Formula, Case, Theory, Remark, Change in electron Schottky barrier height on polarization reversal (P away from minus toward the electrode) [eV]
Pt(111)/Pca2_1-Hf₀.₅Zr₀.₅O₂(111)/Pt(111) junction in short circuit, "6 cation planes thick, ordered alloy, fcc Pt strained to fit the film, abrupt single-domain model, polarization counted from cubic fluorite, with 1/2 N added for each outermost cation at its top interface, at the top electrode", TASK on r²SCAN+rVV10 geometries, the same calculation in r2SCAN+rVV10 missed its lab check; an electrode reconstructed; includes any change in the interface's bonding, 0.86
a shorted capacitor of wurtzite ZnO (0001) between N-ended MoN(0001) electrodes, "8 cation planes thick, NiAs-type MoN strained to fit the film, abrupt single-domain model", LDA on r²SCAN+rVV10 geometries, "the same calculation in r2SCAN+rVV10 missed its lab check; an electrode reconstructed; carriers spilled into the film in r2SCAN+rVV10, so barriers and fields reflect a pinned band edge, not the interface; includes any change in the interface's bonding", 0.52